At the PW91 level, HfTa2C3 (P2/m) shows a density of states within about 0.4 eV of the Fermi level of 0.284 states/eV per atom.

At the SevenNet-0+D3(BJ) (machine-learned potential) level, tetragonal Ba₂ZrPbO₆ (barium zirconium lead oxide) (P4/mmm) shows a volume of 15.6 Å³/atom.

At the PBE0 level, a neutral germanium antisite on the silicon site in rhombohedral SiGe (R3̄m) (calculated in a cell of 64 atoms) shows a computed widest gap near the Fermi level of 1.780 eV and a computed gap between filled and empty levels of 1.780 eV. In the lab, Si0.5Ge0.5 (alloy, amorphous) shows an optical gap of 1.43 eV (film, hydrogenated a-Si,Ge:H, about 50 at.% Ge, magnetron sputtered, Tauc plot).

According to DFT (PBE), monoclinic Ga₂AlAs₂Sb (Cm) has a hole mass (harmonic mean over directions) of 0.072 m_e.

At the PET-OMAD-S (machine-learned potential) level, Ga substituting for Al (6-fold site) in theta-Al2O3 (C2/m) (1 in 12) shows a substitution energy of 2.99 eV.

At the DFT (PBEsol) level, the (11-20) surface of GaAlSb2 (P3m1) (8.8 Å film) shows an ionization energy of 4.96 eV.

At the DFT-LDA level, an isolated sheet of Sn₂PbGeSe₄ (remark: doubtful) shows an ionization energy of 4.26 eV.

At the r²SCAN+SOC level, a neutral hydrogen interstitial defect in orthorhombic TiTaSi₄ (titanium tantalum silicide) (Amm2) (supercell size: 30 atoms, reference: pure elements) (remark: doubtful: it includes the strain energy of another functional's geometry) shows a defect formation energy of 1.45 eV.

At the PBE+D3(BJ) level, monoclinic MgCdZn₃O₅ (magnesium cadmium zinc oxide) (Cm) shows a mean electron mass of 0.15 m_e.

At the HSE06 hybrid DFT level, a sheet of ScGeBiTe4 (R3m) (1 layer) shows a computed smallest direct gap of 1.272 eV.

According to r²SCAN+rVV10, a (100) slab of rutile TiO₂ (9.2 Å thick film) (remark: doubtful: it includes the strain energy of another functional's geometry) has a surface energy of 1.19 J/m2. When TiO2 (rutile, P42/mnm) is measured, the mean surface energy is 2.2 J/m² (anhydrous surface).

At the DFT (PBEsol) level, the (11-20) surface of Al2CS (R3m) (3.5 Å film) shows an electron affinity of 3.10 eV.

At the PET-MAD-S 1.6 (machine-learned potential) level, hexagonal Au-Ag compound AuAg₃ (P6₃/mmc) shows an energy of formation of -0.04 eV/atom.

At the DFT-LDA level, a (112̄0) slab of trigonal Ga₂AlP₃ (gallium aluminum phosphide) (P3m1) (5.7 Å thick film) shows a mean distance to the nearest neighbour of 2.320 Å, a distance between the film's outermost nuclei of 4.231 Å and a shortest distance between two atoms of 2.299 Å.

At the PBE+rVV10L level, orthorhombic Ti₃MoCN (Imm2) shows a computed band gap of 0.00 eV.

At the PET-OMat-S (machine-learned potential) level, trigonal NaLiS₂ (sodium lithium sulfide) (P3m1) shows an energy of formation of -0.86 eV/atom.

According to PBE+U, a thin (100)-oriented layer of MnCoF₄ (manganese cobalt fluoride) (thickness ≈ 10 Å, indexed as {110} in the underlying tetragonal cell, H substituted for the outermost F) has an ionization energy of 3.99 eV.

At the HSEsol level, a (0001) slab of beta-Si₃N₄ (7.3 Å thick film) shows an ionization energy of 6.66 eV.

According to revPBE+D3(BJ), Bi substituting for Sn in SnC (I-4m2) (under -1.5% of biaxial strain in the (001) plane, 1 in 16) (remark: doubtful: the moment doesn't fit the electron count, so bands are partly filled on this k-mesh) has a net spin moment of the cell of 0.704 μB and a largest spin moment on one atom of 0.143 μB.

According to MS2, β-Ti₃Au has a density of states within about 0.4 eV of the Fermi level of 1.060 states/eV per atom.

According to PET-MAD-S 1.6 (machine-learned potential), V6BiSb3 (R3m) has an elastic Debye temperature of 278.8 K.

At the HSE06+D3(BJ) level, a (010) slab of orthorhombic In₃PSb₂ (Imm2) (20.1 Å thick film) shows an electron affinity of 4.04 eV.

According to DFT (PBEsol), a neutral Si vacancy (next to 4 Si) in CSi3 (P-4m2) (32-atom cell) has a density of states within about 0.4 eV of the Fermi level of 0.116 states/eV per atom.

At the DFT (PBE) level, a (112̄0) slab of rhombohedral Ir-Co compound IrCo (R3̄m) (5.3 Å thick film) (remark: not the ground state) shows a density of states within about 0.2 eV of the Fermi level of 1.554 states/eV per atom, a spin polarisation near the Fermi level of -16.25 % and a largest spin moment on one atom of 1.817 μB.